Calculated properties

Task: estimate the PBE0-D3(BJ)//ωB97X-D3(BJ) result for gas-phase BeF2 fragmenting into BeF and atomic fluorine (remark: not checked against measurements).
Answer: dissociation energy at 0 K 6.91 eV

Task: estimate the ωB97M-V//ωB97X-D3(BJ) result for the gas-phase dissociation C6H5Cl → Ph + Cl (parent molecule: chlorobenzene) (remark: not checked against measurements).
Answer: dissociation energy at 0 K 4.21 eV

Task: estimate the rev-vdW-DF2//r2SCAN+rVV10 result for the reaction O-H* + Ta(NMe2)5 → O-Ta(NMe2)4* + HNMe2 (Ta(NMe2)5 = pentakis(dimethylamido)tantalum) at a full inhibitor layer of acetic acid (bound by AcOH + OH* → C2H3O2* + H2O; 3.4 per nm²) on amorphous SiO2 surface with an OH density of 4.1 nm⁻² (surface cell area 1.45 nm²) (remark: not checked against measurements; one patch of a glass that a learned potential made; the slab has a lower form).
Answer: transition-state level, with the zero of energy at the separated reactants 0.91 eV, Ea from the adsorbed state 1.50 eV, ETS(inhibited) − ETS(uninhibited), each at its best site 2.00 eV and reaction energy from the separated reactants to the separated products 0.06 eV

Task: estimate the r²SCAN result for non-crystalline In-Ga-Zn oxide with In, Ga and Zn in a 1:4:1 molar ratio (remark: a learned potential made the glass).
Answer: share of linked metal-oxygen polyhedra that share a corner 85 %, share of linked metal-oxygen polyhedra that share an edge 15 % and share of linked metal-oxygen polyhedra that share a face 0 %

Q: What does r²SCAN give for an O atom (bonded to 1 Ga and 2 Zn; 2.76 Å from the defect) at interstitial H (charge -1; as H on metal; nearest metals Ga at 1.5 Å, Zn at 2.2 Å, Zn at 2.3 Å, Zn at 2.9 Å and Zn at 3.4 Å) in amorphous Ga-Zn oxide (Ga:Zn = 1:2) (remark: not checked against measurements; a learned potential made the glass; usually not the lowest form at this charge; without the cell's charged background, about 0.2 eV higher per unit of positive charge; with the core hole its sign may differ)?
A: The O 1s BE shift (initial state only) vs. mean O BE of the defect-free film is -0.43 eV and the change in the atom's initial-state O 1s binding energy on introducing the defect is 0.06 eV.

Q: What does B2GP-PLYP-D3(BJ)//ωB97X-D3(BJ) give for gaseous Ir(CO)(CNMe) (name: carbonyl(methyl isocyanide)iridium) (remark: not checked against measurements)?
A: The vertical IE is 7.57 eV, the electron affinity (adiabatic) is 1.79 eV and the negative-ion vertical detachment energy is 2.77 eV.

Q: What does r2SCAN+rVV10//rev-vdW-DF2 give for atomic Zn on Ir(111) (remark: the same calculation in rev-vdW-DF2 missed its lab check)?
A: The adsorption energy, with more negative values meaning stronger binding is -2.25 eV and the formation energy relative to Zn(s) is -0.58 eV.

Q: What does rev-vdW-DF2//r2SCAN+rVV10 give for the reaction SiH2Cl* + H* → SiH2* + HCl(g) (elimination from an adsorbed fragment; the group's Cl leaves with the other site's H, and its Si atom bonds to that site) at the two atoms of one dimer (Si-SiH2Cl and Si-H) on otherwise H-covered Si(001)-2×1 (2.36 nm² cell) (remark: not checked against measurements)?
A: The overall reaction energy, products separated is 2.07 eV, the energy change of reaction up to the adsorbed products is 1.82 eV and the desorption energy of the gaseous product is 0.24 eV.

Task: estimate the ωB97M-V/SMD//B3LYP-D4 result for the first transition state in the aqueous cleavage of the Si-O bond of Si(CH3)(OH)2-OSiH3 (a cluster model of a low-k organosilicate) by HF2⁻ with NH4⁺ (3 further explicit waters, etchant at 1 mol/L, its parts already together, associative path; at this point: Si-F forms).
Answer: Wiberg bond index of the Si–O bond to the leaving group 0.62, partial charge on the central Si from IAO population analysis 1.80 e, IAO atomic charge on the departing O atom -1.01 e and WBI of the forming Si–F bond 0.21

Q: What does r2SCAN on r2SCAN+rVV10 geometries give for the reaction Si-O + NH3 → Si-NH2 + H-O of one molecule with one Si-O bond in Al2SiO5 in non-crystalline form (attack on the Si of one SiO4 unit, at a 1.6 Å bond selected for a low-lying product, leaving O shared by 1 Si and 1 Al at an angle of 156°) (remark: barely checked against measurements; a learned potential made the glass; other bonds change too; probably about 0.2 eV too low, to judge by coupled cluster on molecules; the search is unsure in glasses with a metal; the highest of 3 saddles; a higher saddle may lie on the way)?
A: The transition-state energy relative to the gas-phase molecule and pristine glass is 1.29 eV.

Q: What does r²SCAN give for cubic germanium (Ge) [Fd-3m, No. 227] (under uniaxial tension along [211], all other stress components relaxed)?
A: The true stress σ at a tensile strain of 1% is 1.34 GPa, the true stress σ at a tensile strain of 2.5% is 3.28 GPa, the true stress σ at a tensile strain of 5% is 6.12 GPa, the true stress σ at a tensile strain of 7.5% is 8.68 GPa, the true stress σ at a tensile strain of 10% is 10.7 GPa and the true stress σ at a tensile strain of 12.5% is 12.3 GPa.

Q: What does RPBE on rescaled rev-vdW-DF2 geometries give for C in place of one Si atom 0.5 Å below the Si/Ti-terminated C54-TiSi2(131) surface (axes a < b < c) (remark: the same calculation in rev-vdW-DF2 missed its lab check on pure metals; a host atom moved far off its site)?
A: The ΔE_sub for C replacing Si, with μ(C) = E(CH4, gas) − 2 E(H2, gas) and μ(Si) = E(solid Si) per atom is 3.10 eV and the segregation energy relative to the equivalent site 4.6 Å below the surface (negative if this site is favored) is -1.31 eV.

Q: What does ωB97X-D3(BJ) give for gaseous IrH(PF3)2⁺ (doublet, cation of: hydridobis(trifluorophosphine)iridium)?
A: The Hirshfeld charge on Ir is 0.27 e, the Hirshfeld charge on H is 0.04 e, the Hirshfeld charge on each trifluorophosphine ligand is 0.35 e, the net Hirshfeld spin population at the Ir site is 0.97, the net Hirshfeld spin population at the H site is 0.00 and the Hirshfeld spin population on each trifluorophosphine ligand is 0.01.

Q: What does DFT-LDA give for wurtzite Al0.75Sc0.25N:Mg (6.25% of cation sites) with compensating N vacancies (2.08% of N sites) (cell relaxed to zero stress, single Al33Sc12Mg3N47 SQS, all units switched together via the layered hexagonal phase)?
A: The Ps = ΔP/2 along the c axis is 106.7 μC cm⁻².

Task: estimate the harmonic transition-state theory on rev-vdW-DF2 result for the formation of Hhfac* and OH* from hfac* and H2O* on Cu(111) (Hhfac: hexafluoroacetylacetone (enol), hfac: hexafluoroacetylacetonate) (remark: this method missed its lab check on barriers).
Answer: log10 of the backward rate constant in site⁻¹ s⁻¹ at 300 °C and unit coverages 10.8

Task: estimate the a collision-limit estimate on ωB97M-V//PBE0-D3(BJ) result for the gas-phase reaction V(NtBu)Br3 → V(NtBu)Br2 + Br (remark: not checked against measurements; unsure, as CCSD(T) disagrees).
Answer: common logarithm of an upper bound on the high-pressure-limit rate constant in s⁻¹ at 200 °C -8.5, common logarithm of an upper bound on the high-pressure-limit rate constant in s⁻¹ at 300 °C -3.8 and common logarithm of an upper bound on the high-pressure-limit rate constant in s⁻¹ at 400 °C -0.5

Task: estimate the GGA-PBEsol result for the Σ5 (210)[001] symmetric tilt grain boundary in CsCl-type NiAl (remark: not checked against measurements).
Answer: GBE (grain boundary energy) 1.079 J m-2

Task: estimate the HISS result for a complex of the nitrogen vacancy and an indium atom occupying a gallium lattice site in α-gallium(III) nitride (spin-polarized, total moment 0 μB at charge state +3 and 1 μB at charge state +2) (remark: from an extrapolated curve; such barriers missed their lab check, and real ones can be far lower).
Answer: electron capture barrier Eb (classical, CCD, initial charge state q = +3) 1.71 eV

Task: estimate the ωB97M-V//ωB97X-D3(BJ) result for the gas-phase dissociative ionization e⁻ + SiHClI → SiHI⁺ + Cl + 2 e⁻ (remark: not checked against measurements).
Answer: thermochemical threshold at 0 K 12.04 eV

Q: What does r²SCAN give for a Ga atom (neighbours O at 1.82, 1.85 and 1.87 Å; nearest metal In at 3.01 Å; 1.54 Å from the defect) with the most spin in its sphere at an O vacancy (charge +1; the missing O was bonded to 3 In and 1 Ga; nearest metals Ga at 1.5 Å, In at 1.9 Å, In at 2.3 Å, In at 2.9 Å and Ga at 3.7 Å) in amorphous multicomponent oxide with In, Ga and Zn cations in a mole ratio of 3:2:1 (remark: a learned potential made the glass; this form is never the stable one in HSE06)?
A: The atomic s spin population ρs in the PAW sphere is 0.048 electrons, the p component of the local spin magnetization in the PAW sphere is 0.076 electrons and the d contribution to the atomic spin moment inside the PAW sphere is 0.014 electrons.

Task: estimate the HSE06 on r2SCAN geometries result for an O atom (bonded to 3 In; 3.03 Å from the defect) (the lower in coupling of 2 such) at an O vacancy (charge 0; the missing O was bonded to 4 In; nearest metals In at 1.6 Å, In at 1.8 Å, In at 2.2 Å, In at 2.5 Å and In at 3.6 Å) in am-In2O3 (remark: such values missed their lab check; a learned potential made the glass).
Answer: NQCC C_Q for ¹⁷O 3.68 MHz

Task: estimate the ωB97X-D3(BJ) result for gaseous In(dmae) (name: (2-dimethylaminoethoxo)indium).
Answer: vibrational zero-point energy 3.938 eV

Task: estimate the optB88-vdW//rev-vdW-DF2 result for the reaction CCCC* → CCC* + C* on Al-terminated θ-CuAl2(001) (remark: the same calculation in rev-vdW-DF2 missed its lab check; a much lower path may exist).
Answer: Ea from the adsorbed reactant 1.32 eV

Task: estimate the LAK on r2SCAN geometries result for a Zn atom (bonded to 3 O; to 4 O without the defect; 2.83 Å from the defect) at an O vacancy holding two H (charge +2; as one H on metal and a hydroxyl; the missing O was bonded to 1 In and 3 Zn; nearest metals Zn at 1.9 Å, Zn at 2.2 Å, In at 2.3 Å, Zn at 2.8 Å and Zn at 3.1 Å) in amorphous ternary oxide containing indium and zinc in a mole ratio of 1 to 5 (remark: such values missed their lab check; a learned potential made the glass).
Answer: ⁶⁷Zn quadrupole coupling C_Q (eQV_zz/h) 46.8 MHz

Task: estimate the ωB97M-V//r2SCAN+rVV10 result for PH3 adsorbed on the clean m-HfO2(001) surface (undissociated, 0.95 molecules/nm²) (remark: not checked against measurements; the surface is metastable, as it has a lower form).
Answer: Ead (negative values indicate attraction to the surface) -0.93 eV

Q: What does transition-state theory on r2SCAN+rVV10 give for the reaction CF3COOH → O2CCF3* + H* (with the H going to the surface's N) on bare TiN(100) (1.16 nm² cell, gas at 10 Pa) (remark: this method missed its lab check on sticking probabilities; no saddle was found; the product can fall back, so it assumes a further step that takes 1 s)?
A: The log10 of the net rate per site in s⁻¹ at 150 °C, for this reaction in the absence of competing ones is 4.4, the log10 of the net rate per site in s⁻¹ at 250 °C, for this reaction in the absence of competing ones is 4.3, the log10 of the net rate per site in s⁻¹ at 350 °C, for this reaction in the absence of competing ones is 2.8 and the log10 of the net rate per site in s⁻¹ at 450 °C, for this reaction in the absence of competing ones is 0.5.

Q: What does LAK on r2SCAN geometries give for an O atom (bonded to 2 In and 2 Ga; 3.82 Å from the defect) at interstitial H (charge +1; as a hydroxyl; nearest metals Zn at 2.2 Å, Zn at 2.4 Å, In at 2.5 Å, Ga at 2.7 Å and Ga at 2.8 Å) in am-InGaZnO4 (remark: such values missed their lab check; a learned potential made the glass)?
A: The NQCC C_Q for ¹⁷O is 1.57 MHz.

Q: What does r²SCAN give for an O atom (bonded to 1 In, 1 Ga and 1 Zn; 2.62 Å from the defect) at an O vacancy holding one H (charge -1; as H on metal; the missing O was bonded to 1 In, 2 Ga and 1 Zn; nearest metals Ga at 1.3 Å, In at 1.7 Å, Zn at 2.7 Å, Ga at 3.1 Å and Zn at 3.3 Å) in amorphous In-Ga-Zn oxide (In:Ga:Zn = 2:1:3) (remark: such values missed their lab check; a learned potential made the glass; metals trap two of the electrons, and in HSE06 such forms are almost never as stable as charge +1)?
A: The NQCC C_Q for ¹⁷O is 4.64 MHz and the quadrupolar asymmetry parameter ηQ is 0.24.

Task: estimate the LAK on r2SCAN geometries result for an O atom (bonded to 3 In at 2.05 to 2.20 Å) in amorphous multicomponent oxide with In, Ga and Zn cations in a mole ratio of 2:1:1 (melt-quench model no. 1, without defects) (remark: such values missed their lab check; a learned potential made the glass; the sign means little, as η is near 1).
Answer: NQCC C_Q for ¹⁷O -3.65 MHz

Q: What does CCSD(T)//ωB97X-D3(BJ) give for the gas-phase dissociative electron attachment e⁻ + SnH3(OiPr) → SnH3 + OiPr⁻ (remark: not checked against measurements)?
A: The thermochemical threshold at 0 K is 1.62 eV.

Q: What does B2GP-PLYP-D3(BJ)//ωB97X-D3(BJ) give for gaseous Si(OH)(OtBu)3 (name: tris(tert-butoxy)(hydroxy)silane) (remark: not checked against measurements)?
A: The vertical IE is 9.58 eV and the adiabatic IP is 9.01 eV.

Q: What does PBEsol on r2SCAN geometries give for vacancy-mediated copper diffusion in cubic niobium monocarbide (NbC) [Fm-3m, No. 225] (on the Nb sublattice, in a pair with one Nb vacancy) (remark: not checked against measurements; the ideal crystal is unstable in this method)?
A: The solute–vacancy binding enthalpy at 0 K (positive when the pair is bound) is -0.05 eV.